First-principles data

1. Mn-Rh-Al compound MnRh$_{3}$Al$_{2}$ (P4/mmm, #123): r2SCAN meta-GGA bare intraband plasma frequency ħω_p 3.88 eV, minimum Drude plasma frequency over polarization directions 2.34 eV, lowest plasmon frequency 19.26 eV, Q$_{LSP}$ (−ε′/ε″) at 633 nm 0.07, fraction of incident sunlight absorbed by an opaque specimen 44 %, daylight transmittance of a 10 nm film 26 %
2. Sc-Pt-Ga compound ScPt$_{5}$Ga (P4/mmm, #123): r2SCAN meta-GGA bare intraband plasma frequency ħω_p 4.78 eV, minimum Drude plasma frequency over polarization directions 3.93 eV, lowest plasmon frequency 20.72 eV, fraction of incident sunlight absorbed by an opaque specimen 41 %, daylight transmittance of a 10 nm film 13 %, width of the photon-energy range with hyperbolic dispersion 0.00 eV
3. tantalum niobium selenide (TaNb$_{3}$Se$_{2}$) (C2/m, #12): r2SCAN meta-GGA bare intraband plasma frequency ħω_p 2.48 eV, minimum Drude plasma frequency over polarization directions 2.14 eV, lowest plasmon frequency 21.49 eV, fraction of incident sunlight absorbed by an opaque specimen 43 %, daylight transmittance of a 10 nm film 23 %, width of the photon-energy range with hyperbolic dispersion 0.00 eV
4. TaPd9In2 (P4/mmm): r2SCAN meta-GGA bare intraband plasma frequency ħω_p 3.17 eV, minimum Drude plasma frequency over polarization directions 2.40 eV, Q$_{LSP}$ (−ε′/ε″) at 633 nm 0.07, fraction of incident sunlight absorbed by an opaque specimen 38 %, daylight transmittance of a 10 nm film 13 %, width of the photon-energy range with hyperbolic dispersion 0.00 eV
5. Ca-V-Ir compound Ca$_{2}$VIr$_{3}$ (P6$_{3}$/mmc, #194): r2SCAN meta-GGA bare intraband plasma frequency ħω_p 3.72 eV, minimum Drude plasma frequency over polarization directions 3.32 eV, lowest plasmon frequency 12.10 eV, Q$_{LSP}$ (−ε′/ε″) at 633 nm 0.23, fraction of incident sunlight absorbed by an opaque specimen 39 %, daylight transmittance of a 10 nm film 20 %
6. cubic AuErNi$_{4}$ (F$\bar{4}$3m): r2SCAN meta-GGA bare intraband plasma frequency ħω_p 3.28 eV, Q$_{LSP}$ (−ε′/ε″) at 633 nm 0.42, fraction of incident sunlight absorbed by an opaque specimen 36 %, daylight transmittance of a 10 nm film 22 %, absorptive part ε$_{2}$ of the interband dielectric function averaged from 800 to 2500 nm 48
7. TiMnIr2 (P4/mmm): r2SCAN meta-GGA bare intraband plasma frequency ħω_p 4.02 eV, lowest plasmon frequency 20.46 eV, fraction of incident sunlight absorbed by an opaque specimen 41 %, daylight transmittance of a 10 nm film 11 %, absorptive part ε$_{2}$ of the interband dielectric function averaged from 800 to 2500 nm 30
8. Ca-Ni-Ga compound Ca$_{3}$NiGa$_{3}$ (C2/m, #12): r2SCAN meta-GGA bare intraband plasma frequency ħω_p 3.45 eV, minimum Drude plasma frequency over polarization directions 1.89 eV, lowest plasmon frequency 12.52 eV, Q$_{LSP}$ (−ε′/ε″) at 633 nm 0.46, fraction of incident sunlight absorbed by an opaque specimen 38 %, daylight transmittance of a 10 nm film 33 %
9. barium palladium germanide (BaPdGe) (P2$_{1}$3, #198): r2SCAN meta-GGA bare intraband plasma frequency ħω_p 2.14 eV, lowest plasmon frequency 9.93 eV, fraction of incident sunlight absorbed by an opaque specimen 50 %, daylight transmittance of a 10 nm film 26 %, absorptive part ε$_{2}$ of the interband dielectric function averaged from 800 to 2500 nm 26
10. zirconium selenide (Zr$_{2}$Se$_{3}$) (C2/m, #12): r2SCAN meta-GGA bare intraband plasma frequency ħω_p 3.72 eV, minimum Drude plasma frequency over polarization directions 2.97 eV, lowest plasmon frequency 19.43 eV, fraction of incident sunlight absorbed by an opaque specimen 56 %, daylight transmittance of a 10 nm film 63 %, width of the photon-energy range with hyperbolic dispersion 0.00 eV
11. ruthenium zinc silicide (Ru$_{2}$ZnSi$_{2}$) (P4/mbm, #127): r2SCAN meta-GGA bare intraband plasma frequency ħω_p 4.85 eV, minimum Drude plasma frequency over polarization directions 4.73 eV, lowest plasmon frequency 21.14 eV, fraction of incident sunlight absorbed by an opaque specimen 48 %, daylight transmittance of a 10 nm film 40 %, width of the photon-energy range with hyperbolic dispersion 0.00 eV
12. Nb-Fe-Sn compound Nb$_{2}$Fe$_{3}$Sn (P6$_{3}$/mmc, #194): r2SCAN meta-GGA bare intraband plasma frequency ħω_p 1.84 eV, lowest plasmon frequency 18.72 eV, fraction of incident sunlight absorbed by an opaque specimen 41 %, daylight transmittance of a 10 nm film 20 %, width of the photon-energy range with hyperbolic dispersion 0.00 eV, absorptive part ε$_{2}$ of the interband dielectric function averaged from 800 to 2500 nm 49